Computed values

PET-OMat-S (machine-learned potential) gives trigonal Zr₂N₂Se in P3̄m1 a V/N of 15.5 Å3/atom.
MACE-MPA-0 (machine-learned potential) gives Ca2InSbO6 in C2/m a V/N of 13.1 Å3/atom.
GFN1-xTB (tight binding) gives rhombohedral Zr₃S₂Se₄ in R3 (-2% uniaxial strain along [0001]) (remark: doubtful: it relaxed to a cell whose proportions differ from the given one's by over 8%) a V/N of 23.3 Å3/atom.
HSE06 gives GaAlP2 in R3m (+1.5% biaxial strain in the (0001) plane) a V/N of 20.9 Å3/atom.